compound  system  functional  remark  result
β-Si3N4(0001) with 6.0 NH2 and 6.0 NH per nm²  band of the bend of CH bonded to two C and Hf (mixed with the C-C stretch of CH bonded to two C and Hf; the 3rd highest in wavenumber of 5 such; 6 modes per cell) at the reacting site after the step N-H* + Hf(MeCp)2Me(OMe) → N-Hf(MeCp)2(OMe)* + CH4, 1.5 nm² cell  PBEsol  such values missed their lab check in r2SCAN+rVV10; the product may have lower forms  intensity-weighted harmonic frequency ΣI_iω_i/ΣI_i 1046 cm^-1
amorphous InGaZnO4 (cooled at 270 K/ps)  O atom (bonded to 2 In and 1 Ga at 1.84 to 2.21 Å), defect-free, quenched sample 2  r2SCAN with semicore states  such values missed their lab check; a learned potential made the glass  C_Q(¹⁷O) 3.29 MHz
BH2OC(CH3)(CHC(CH3)(O)) adsorbate on Ir(211)  -  optB88-vdW//rev-vdW-DF2  the same calculation in rev-vdW-DF2 missed its lab check on binding energies; a bond is so stretched that an adsorbate may be little more than its pieces; some starts fell apart, so it may be short-lived  ΔG_ads (harmonic approximation, 200 °C, 10 Pa) -1.28 eV; ΔG_ads (harmonic approximation, 300 °C, 10 Pa) -0.99 eV; ΔG_ads (harmonic approximation, 400 °C, 10 Pa) -0.71 eV
gaseous CHBrI2⁻  doublet, anion of: bromodiiodomethane  ωB97X-D3(BJ)  -  C–H distance 1.084 angstrom; C–Br distance 1.917 angstrom; shortest C–I bond length (central atom to ligand) 2.109 angstrom; max. central atom-ligand distance d(C-I) 2.770 angstrom; Br-C-H bond angle 109 deg; smallest ∠(Br–C–I) 113 deg
amorphous In-Ga-Zn-O (In:Ga:Zn = 1:2:1)  Ga atom (neighbours O at 1.83, 1.83, 1.88 and 1.89 Å; nearest metal In at 2.99 Å; 4.7 Å from the defect) at an O vacancy (charge +1; the missing O was bonded to 1 In and 2 Ga; nearest metals Ga at 1.7 Å, In at 2.7 Å, Ga at 2.9 Å, Ga at 3.0 Å and Zn at 3.1 Å)  LAK on r2SCAN geometries  a learned potential made the glass; this form is never the stable one in HSE06  s-orbital spin population in the atom's PAW sphere 0.003 electrons; p-orbital spin population in the atom's PAW sphere 0.003 electrons; d-projected spin population within the atomic PAW sphere 0.001 electrons
amorphous In-Ga oxide (In:Ga = 1:1)  In atom (neighbours O at 2.07, 2.10, 2.12, 2.22, 2.33 and 2.40 Å; nearest metal Ga at 2.98 Å; 5.49 Å from the defect) at an O vacancy (charge +1; the missing O was bonded to 2 In and 1 Ga; nearest metals In at 2.0 Å, In at 3.0 Å, Ga at 3.1 Å, Ga at 3.2 Å and Ga at 3.3 Å)  r2SCAN  not checked against measurements; a learned potential made the glass; this method's Ga and In couplings were 30 to 70% too small in two measured radicals; the isotropic part lacks core polarization; this form is never the stable one in HSE06  Fermi contact term for ¹¹⁵In 63.3 MHz; weakest principal hyperfine coupling to the indium-115 nucleus 61.7 MHz; ¹¹⁵In HFCC (intermediate-magnitude principal component) 62.1 MHz; largest-magnitude principal value of the ¹¹⁵In hyperfine tensor 66.2 MHz
amorphous In-Ga-Zn-O (In:Ga:Zn = 10:1:1)  Zn atom (bonded to 4 O at 1.87 to 2.20 Å), pristine, quenched model 1  LAK on r2SCAN geometries  such values missed their lab check; a learned potential made the glass  ⁶⁷Zn quadrupole coupling constant (C_Q) 46.8 MHz
amorphous SiO2 with 4.1 OH per nm²  surface O atom (bonded to H and Si, and to B of the adsorbate; donating an H bond to O; 0.1 Å below the adsorbate-free surface's top heavy atom) beside intact adsorbed BH3, coverage 0.69 per nm²  r2SCAN+rVV10  one small patch, and a learned potential made the glass; the surface is metastable, as it has a lower form; at best metastable, as a reacted form is lower  bond distance R(O–H) 1.01 angstrom; bond distance R(O–Si) 1.64 angstrom; O(surface)-B(adsorbate) bond distance 1.65 angstrom; H···O distance of the donated hydrogen bond 1.51 angstrom
HF-aided reaction of liquid water with Si(SiH3)3-Br (a cluster model of silicon after a halogen etch) that breaks the Si-Br bond  plus 3 explicit H2O, etchant conc. 1 M, proceeding associatively  DLPNO-CCSD(T)/CBS//B3LYP-D4 plus ωB97M-V/SMD solvation  this method missed its lab check  ΔG(separated reactants → reactant complex) at 25 °C 36.0 kJ/mol; Gibbs free energy of the intermediate (adduct) relative to the separated reactants at 25 °C 37.2 kJ/mol; free energy of the product complex with respect to the isolated reactants at 25 °C 25.2 kJ/mol
HfCl4 adsorbed at the fluorinated (-111) face of monoclinic HfO2, 18.3 F per square nanometre  intact molecule, surface coverage 0.76 nm^-2  RPA@PBEsol//r2SCAN+rVV10  not checked against measurements; partly dissociated, with a bond stretched by over 18%; the surface is metastable, as it has a lower form; a bond of the surface opens  adsorption energy, negative when adsorption is favourable -0.88 eV
bare (111)-oriented copper surface  ordered monolayer of the carboxylic acid C3H6O2 (R-COOH → RCOO* + ½ H2, R = ethyl), areal density 5.21 nm⁻², 2-molecule supercell  r2SCAN+rVV10 on rev-vdW-DF2 geometries  this kind of calculation missed its lab check; such changes were mostly too negative  Φ_coated − Φ_uncoated -1.09 eV
amorphous In-Ga-Zn-O (In:Ga:Zn = 1:1:4)  O atom (neighbours Zn at 1.87 Å (which has 4 O), Zn at 1.89 Å (4 O), Zn at 1.89 Å (5 O); 1.98 Å from the defect) at an O vacancy (charge +2; the missing O was bonded to 1 Ga and 3 Zn; nearest metals Zn at 1.8 Å, Zn at 2.3 Å, Zn at 2.3 Å, Ga at 2.3 Å and Ga at 3.2 Å)  r2SCAN  not checked against measurements; a learned potential made the glass; includes a lasting rearrangement of the glass; without the cell's charged background, about 0.2 eV higher per unit of positive charge; with the core hole its sign may differ  O 1s binding energy shift without final-state effects, relative to the O average in the defect-free film -0.69 eV; initial-state O 1s core-level binding energy shift relative to the same atom in the defect-free structure -0.94 eV